Calculated properties

DFT-HSE06 gives an interstitial boron atom (Bᵢ) in α-beryllium oxide (in the q = +3 charge state) a minimum principal value of the onsite force-constant tensor Φii of the boron atom of 24.8 eV/Å², an intermediate principal on-site spring constant k_mid of boron of 32.0 eV/Å² and a maximum principal value of the onsite force-constant tensor Φii of the boron atom of 35.7 eV/Å².

DFT-r2SCAN gives osmium diffusion by exchange with a vacancy in titanium nitride (Fm3̄m) (substituting for N, as a complex with a vacant N site) (remark: not checked against measurements; activation energies built on it missed their lab check) a migration barrier in all three dimensions of 2.62 eV and a peak energy of the highest impurity–vacancy exchange step, measured from the most strongly bound impurity–vacancy pair of 0.55 eV.

DFT-r2SCAN predicts that nickel monoaluminide (Pm3̄m) ((112)[111̄] shear loading, all other σij = 0) has a shear stress based on instantaneous area at a shear strain γ of 1.4% of 0.81 GPa, a shear stress based on instantaneous area at a shear strain γ of 3.5% of 2.16 GPa, a shear stress based on instantaneous area at a shear strain γ of 7% of 4.64 GPa and a shear stress based on instantaneous area at a shear strain γ of 10.5% of 7.35 GPa.

DFT-HSE06 gives a vacancy on the oxygen sublattice neighboring scandium incorporated on the zirconium sublattice (V_O–Sc_Zr) in monoclinic zirconia (P2₁/c) (charge +2, spin 1/2, on the O site with 3 Zr at a mean 2.09 Å, about C1 symmetry, nucleus: Zr with 7 O at 2.03 to 2.27 Å, 2.22 Å from the atom with the most spin) (remark: the isotropic part is numerically unsure by about 3 MHz; the isotropic part lacks core polarization) a smallest-magnitude principal value of the ⁹¹Zr hyperfine tensor of 5.81 MHz, a ⁹¹Zr principal hyperfine coupling constant of intermediate magnitude of 6.85 MHz and a zirconium-91 principal hyperfine coupling (largest in magnitude) of 7.54 MHz.

DFT-r2SCAN gives Si3Ge (P-4m2) with As on 0.521% of the Si sites (1.9×10²⁰ cm⁻³) (ordered alloy, periodic array of neutral dopants, site beside 2 Si and 2 Ge, at the undoped r2SCAN lattice, site symmetry mm2, no spin-orbit coupling) (remark: not checked against measurements; another form is close in energy, and other methods may prefer it; the sampled k-points may miss some valleys) a Fermi energy measured from the bottom of the conduction band in the dopant-free host with as many added electrons and a uniform neutralizing background of 0.225 eV.

DFT-r2SCAN predicts that the bound B–vacancy pair, with the vacancy on the Si site, in niobium disilicide (P6₂22) (B coordination: 7 Si + 5 Nb) (remark: rough, from a coarse k-mesh) has a defect relaxation volume of -5.7 Å3.

transition-state theory on rev-vdW-DF2//r²SCAN+rVV10 predicts that the ligand transfer O* + TiF4 → O-TiF3* + F*, which hands F to a top Al atom (originally bonded to 3 O) on clean α-Al₂O₃(0001) (1.37 nm² slab cell) (remark: not checked against measurements; a higher saddle may lie on the way) has a log10 of the first-order rate constant in s⁻¹ for reaction of the adsorbed reactant at 150 °C of 12.0.

DFT-r2SCAN predicts that an O atom (bonded to 4 In; to 3 In and 1 Ga without the defect; 3.28 Å from the defect) at interstitial H (charge -1; as H on metal; nearest metals In at 1.7 Å, In at 2.1 Å, In at 2.9 Å, Ga at 3.0 Å and In at 3.6 Å) in amorphous ternary oxide containing indium and gallium in a mole ratio of 3 to 1 (remark: not checked against measurements; a learned potential made the glass; usually not the lowest form at this charge; includes a lasting rearrangement of the glass; without the cell's charged background, about 0.2 eV higher per unit of positive charge; with the core hole its sign may differ) has an O 1s XPS binding energy shift (initial-state approximation) referenced to the mean of all O sites in the defect-free film of -0.07 eV and a defect-induced initial-state shift in the O 1s binding energy of the same atom of -0.05 eV.

RPBE at r²SCAN's lattice predicts that an interstitial hydrogen atom neighboring silicon incorporated on the yttrium sublattice (Hᵢ–Si_Y) in cubic yttrium oxide (C3-symmetric defect with net charge 0) (remark: the structure may be metastable in r2SCAN) has a length of the defect's Si-H bond of 1.457 Å.

rev-vdW-DF2 gives an ordered monolayer of the thiol C6H5F9S (R-SH → RS* + H*, R = 1H,1H,2H,2H-perfluorohexyl, H* on a surface anion) on clean (001) surface of monoclinic HfO₂ (1-molecule cell, 3.79 molecules/nm²) (remark: this kind of calculation missed its lab check; such changes were mostly too negative; the surface may rebuild to a lower form) a ΔWF upon coating (vacuum-level offset, band bending not included) of 0.32 eV.

DFT-HSE06 predicts that phosphorus incorporated on the silicon sublattice neighboring beryllium incorporated on the silicon sublattice (P_Si–Be_Si) in 4H-silicon carbide (P6₃mc) (4H polytype, charge 0, spin 1/2, on the hexagonal site of Si and the quasi-cubic site of Si, about C1 symmetry, nucleus: Si with 4 C at 1.86 to 1.90 Å, 1.86 Å from the atom with the most spin, the 2nd highest in isotropic coupling's size of 3 such) (remark: the isotropic part lacks core polarization) has an isotropic HFCC of ²⁹Si of 25.9 MHz and a ²⁹Si anisotropic hyperfine parameter b (with A∥ = a + 2b) of 0.87 MHz.

DFT-r2SCAN predicts that a regular O atom near the interface of Al2O3 on cation-terminated In0.5Ga0.5As(001) (0.5 Å into the amorphous Al2O3 from interface 1, the upper cation-terminated (001) face of In0.5Ga0.5As against Al2O3, total charge +1, reaction: H in a bond of the channel → H on the interface's O) (remark: one path at one site in one model; the bonds that change differ from those named; the products have a lower arrangement; only H's modes are counted; not checked against measurements) has a vibrational zero-point term in the forward activation barrier for ¹H of -0.078 eV, a ZPE correction to the forward barrier (D) of -0.055 eV, a change in reverse barrier height due to zero-point energy, H case of -0.169 eV, a ZPE(transition state) − ZPE(final state) for deuterium of -0.119 eV, a zero-point energy contribution to ΔE of reaction, with hydrogen of 0.091 eV and a difference in zero-point energy between products and reactants, with deuterium of 0.064 eV.

harmonic transition-state theory on RPBE//rev-vdW-DF2 predicts that the reaction Ir(Me-amd)(CO)2* → Ir(CO)2* + Me-amd* on Ir(111) precovered with 7.4 O per nm² (1.61 nm² cell, Me-amd: N,N'-dimethylacetamidinate) (remark: DFT didn't follow the whole path; may be too fast, as any rise to the separated fragments isn't counted; the reactant is unbound in this method, so this means little) has a log10 of the forward rate coefficient in s⁻¹ at 200 °C of 7.3, a log10 of the forward rate coefficient in s⁻¹ at 300 °C of 8.5 and a log10 of the forward rate coefficient in s⁻¹ at 400 °C of 9.3.

rev-vdW-DF2//r²SCAN+rVV10 predicts that the reaction HfH4* → Hf vacancy + HfH4(g) at a top Hf atom (originally bonded to 6 F; already out on the surface, 6.3 Å from its lattice site) on F-terminated m-HfO₂(1̄11) (18.3 F nm⁻²) (rebuilt surface structure, A_cell = 1.31 nm²) (remark: not checked against measurements; the last uptake includes an O atom's return to its site; the surface has many rebuilt forms, and lower ones may exist; the surface is metastable, as it has a lower form) has a desorption energy of the etching product of 3.59 eV.

RPBE//r²SCAN+rVV10 gives the ligand transfer O* + SOF2 → O-SOF* + F*, which hands F to a top In atom (originally bonded to 5 O) on bare bixbyite In2O3(111) (1.78 nm² cell) (remark: not checked against measurements; a higher saddle may lie on the way; a ligand has nearly transferred in the adsorbed state) an activation energy from the adsorbed state of 0.71 eV and an overall barrier (largest rise from any state to a later one) of 0.95 eV.

r²SCAN on r²SCAN+rVV10 geometries predicts that the reaction Si-C + HCl → Si-Cl + H-C of one molecule with one Si-C bond in hydrogenated amorphous silicon-carbon alloy (a-SiC:H) with 42 at.% H (model composition Si₄₀C₄₄H₆₀) (one 1.89 Å bond taken as a low-product site, its attacked Si bound to 4 C and its leaving C bound to 1 H and 3 Si at 84°, 113° and 116° to the bond) (remark: the same calculation in r2SCAN+rVV10 missed its lab check on reaction energies; the glass is a bond-switching model) has a ΔrE relative to the infinitely separated molecule and glass, negative if exoergic of -1.33 eV.